Simulation summary

With r2SCAN, we obtain for the monoclinic PtSeTe(010) surface [No. 11] (9.8 Å thin film) (remark: doubtful) a density of states within about 0.2 eV of the Fermi level of 0.347 states/eV per atom. Calculations on the (110) surface of Pt4Ni [I4/m] (12.9 Å film) with BEEF-vdW yield a density of states within about 0.2 eV of the Fermi level of 1.686 states/eV per atom, a spin polarisation near the Fermi level of -23.82 % and a largest spin moment on one atom of 0.784 μB.